Computed values

Task: estimate the HSE result for a neutral Mg vacancy in Mg$_4$As$_3$ (space group #220) (56-atom host supercell, Mg-rich regime) (remark: doubtful: it includes the strain energy of another functional's geometry).
Answer: energy of formation 2.5 eV

Task: estimate the DD-PBE0 result for a Zr-for-Al substitution (site 2 of 2) in calcium monoaluminate (space group #11) (on 1 of 8 sublattice sites) (remark: doubtful: differences from other cells or methods may come from unequal k-meshes, smearings or other settings).
Answer: largest on-site spin moment 0.382 Bohr magnetons

Q: What does r²SCAN give for RuNiCu$_2$ (space group #160) (remark: doubtful: the cells may be in different spin or electronic states, so their differences needn't come from the stated change)?
A: The density of states N(E) averaged over approximately E$_F$ ± 0.2 eV is 0.878 states/eV per atom.

Task: estimate the HSE result for the (010) surface of SrAu$_2$AgGe (space group #44) (9.0 Å slab) (remark: doubtful: it includes the strain energy of another functional's geometry).
Answer: surface energy γ 0.7 J/m^2

Task: estimate the GGA-PBEsol result for a neutral Pt vacancy (next to 4 Ga and 8 Pt) in TaPt$_6$Ga (space group #123) (supercell size: 32 atoms).
Answer: density of states N(E) averaged over approximately E$_F$ ± 0.4 eV 0.338 states/eV per atom

Q: What does r²SCAN give for neutral Sb on the Al site (site 4 of 6) in GaAl$_6$As$_6$Sb (space group #160) (42-atom supercell, referenced to the pure elements)?
A: The energy of formation is 2.9 eV.

Q: What does r²SCAN give for the (11$\bar{2}$0) surface of Ti$_2$Co$_2$NiSi$_4$ (space group #164) (3.8 Å slab)?
A: The calculated bandgap energy is 0.0 eV.

Q: What does HSE give for the (101) surface of Rh3Si (space group I4/mcm) (6.5 Å film)?
A: The calculated bandgap energy is 0.0 eV.

Task: estimate the HSE result for a Sn-for-In substitution (next to 12 Cu, 3 Hf and 1 In) in HfCu$_8$In$_3$ (space group #8) (on 1 of 9 sublattice sites).
Answer: density of states N(E) averaged over approximately E$_F$ ± 0.4 eV 0.246 states/eV per atom

Task: estimate the MACE-MPA-0 (machine-learned potential) result for Zr5Ti3Co2Ag6 (space group I4mm).
Answer: Hill shear modulus 24.81 GPa, modulus of elasticity (Hill average) 68.94 GPa, largest normal-mode wavenumber at the simulation cell's Brillouin-zone center 212.6 1/cm, ΔE$_{mix}$ vs. P4/mmm Ti$_4$CoAg$_3$ and P4/mmm Zr$_4$CoAg$_3$ 5.583 meV per atom, Poisson's ratio ν$_H$ in the Hill approximation 0.389 and speed of sound (longitudinal, polycrystalline) 4.177 km s⁻¹

Q: What does MACE-MPA-0 (machine-learned potential) give for a Pb-for-In substitution (site 2 of 6) in In$_6$NP$_3$As$_2$ (space group #6) (on 1 of 12 sublattice sites)?
A: The substitutional energy is 1.1 eV.

Task: estimate the r²SCAN result for neutral Cd on the Te site (next to 1 Cd and 3 Mg) in Mg$_2$Cd$_3$Se$_3$Te$_2$ (space group #8) (supercell size: 30 atoms) (remark: doubtful: the moment doesn't fit the electron count, so bands are partly filled on this k-mesh).
Answer: net magnetic moment of the simulation cell (spin only) 1.556 Bohr magnetons and largest on-site spin moment 0.173 Bohr magnetons